First-principles data

| crystal | space group | case | theory | remark | result | measured |
|---|---|---|---|---|---|---|
| NiErAs | F-43m | - | PBEsol | - | formation enthalpy -0.88 eV/atom | - |
| Rb2SiH6 | Fm-3m | on the lattice of Cs2SiH6 | HSE06 | - | computed VBM–CBM gap 2.91 eV | - |
| TaNiF6 | Fm-3m | on the lattice of PdTaF6 | r²SCAN+rVV10 | - | net spin moment 0.13 μB per atom | - |
| zinc-blende ZnO | - | +1.12% shear strain between [110] and [001] | PBEsol | - | onset energy of strong light absorption (abs. coeff. 10/μm) 2.230 eV; reflectivity R(λ = 589 nm) 14.43 %; index of refraction at 589 nm 2.106; extinction coefficient κ (λ = 589 nm) 0.445; index of refraction at 193 nm 2.052; extinction coefficient κ (λ = 193 nm) 0.611 | unstrained ZnO (zincite, P63mc): refractive index = 2.008 (at 589 nm) |
| BaSb3 | P21/c | - | vdW-DF-C09 | - | formation enthalpy -0.53 eV/atom | - |
| PdRb2O2 | Immm | - | PBEsol | without LO-TO splitting | highest optical phonon frequency at Γ 502 cm^-1 | - |
| Cu2LuGeP | I4mm | - | MS-B86bl | - | average volume per atom 15.4 Å^3/atom | - |
| Hf4AlC2Se | P-6m2 | -0.75% biaxial strain in the (0001) plane | r2SCAN | - | length of lattice vector a 3.319 Å; unit-cell parameter c 13.39 Å; theoretical density 10.96 g/cm^3; ⟨dNN⟩ 2.418 Å; shortest bond length from Se to its first coordination sphere 2.735 Å; longest Se bond length in the first coordination shell 2.735 Å | - |
| Pt2NiAgAl6 | P3m1 | - | PBEsol | - | near-Fermi-level density of states (DOS, window half-width ≈ 0.2 eV) 0.198 states/eV per atom | - |
| ZrBaN2 | R-3m | -1.6% biaxial strain in the (10-10) plane | MACE-MPA-0 (machine-learned potential) | - | average volume per atom 15.8 Å^3/atom | - |
| TaNi4Al5 | P4/mmm | - | rMS-RPBEl | - | near-Fermi-level density of states (DOS, window half-width ≈ 0.2 eV) 0.404 states/eV per atom | - |
| Sc5GeSeS4 | C2/m | - | LDA | - | computed VBM–CBM gap 0.00 eV | - |